Crystal  Symmetry  Case  Method  Remark  Result
o-HfO2  Pca21  N atom occupying an O lattice site (NO), O site type: 4 × Hf at mean 2.18 Å, spin polarization 0 μB at q = +5 and 1 μB at q = +4, metastable minimum used for q = +4  r²SCAN  it has rearranged away from the named sites; one charge is never the lowest (negative U); an unsure charge correction; a lower structure may be missing; from an extrapolated curve; such values missed their lab check  Franck–Condon shift dFC in charge state +5, from the geometry of charge state +4 1.22 eV
bond cleavage in CH3CH2I* to yield C2H5* and I* on Ir(111) with an acetylacetonate adlayer of 3.1 ligands nm⁻²  -  1.61 nm² cell, acac: acetylacetonate  rev-vdW-DF2  this method missed its lab check on clean surfaces' barriers; the layer has a lower arrangement that the search missed; the layer rearranges into a higher form than its reference, and a lower one may exist; the search may have missed a lower arrangement of the layer; further bonds break past the saddle  reaction barrier measured from the adsorbed reactant 0.85 eV; Ea,app (from the gas-phase reactant) 0.47 eV